OH-terminated amorphous SiO2 (4.1 OH nm⁻²), reaction OH* + BuNH2 → C4H10N* + H2O (BuNH2 = butylamine), 1.45 nm² periodic slab, gas held at 10 Pa by transition-state theory on r2SCAN+rVV10 (remark: this method missed its lab check on sticking probabilities; a lower path may exist; one patch of a glass that a learned potential made; the slab has a lower form) -> log10 of the net rate per site in s⁻¹, ignoring competing reactions (150 °C) -6.9, log10 of the net rate per site in s⁻¹, ignoring competing reactions (250 °C) -5.0, log10 of the net rate per site in s⁻¹, ignoring competing reactions (350 °C) -4.4, log10 of the net rate per site in s⁻¹, ignoring competing reactions (450 °C) -4.0
amorphous Si3N4 with 4.3 NH2 and 4.3 NH per nm², reaction N-H* + HfCp(NMe2)3 → N-Hf(C5H5)(NMe2)2* + HNMe2 (HfCp(NMe2)3 = (cyclopentadienyl)tris(dimethylamido)hafnium) at a full inhibitor layer of 1,2,4-triazole (bound by triazole + NH2* → C2H2N3* + NH3; 3.4 per nm²), 1.16 nm² cell, gas at 10 Pa by transition-state theory on ωB97M-V//r2SCAN+rVV10 (remark: not checked against measurements; an unconfirmed saddle; its edge-sharing tetrahedra may be unusually reactive; one patch of a glass that a learned potential made; the separated products may be too high; the slab has a lower form; with estimated vibrations) -> log10 of the net rate per site in s⁻¹, ignoring competing reactions (150 °C) -0.1, log10 of the net rate per site in s⁻¹, ignoring competing reactions (250 °C) -0.8, log10 of the net rate per site in s⁻¹, ignoring competing reactions (350 °C) -1.3
Ru(0001) (clean surface), reaction [C2H3O2]* + HfCpCl3 → Cl* + [C2H3O2]Hf(C5H5)Cl2* (HfCpCl3 = trichloro(cyclopentadienyl)hafnium) at a full inhibitor layer of acetic acid (bound by AcOH → C2H3O2* + ½ H2; 7.6 per nm²), 1.57 nm² periodic slab, gas held at 10 Pa by transition-state theory on optB88-vdW//r2SCAN+rVV10 (remark: not checked against measurements; a higher saddle may lie on the way; a product has no bond to the surface, and might desorb; with estimated vibrations) -> log10 of the net rate per site in s⁻¹, ignoring competing reactions (150 °C) -25.3, log10 of the net rate per site in s⁻¹, ignoring competing reactions (250 °C) -20.9, log10 of the net rate per site in s⁻¹, ignoring competing reactions (350 °C) -17.9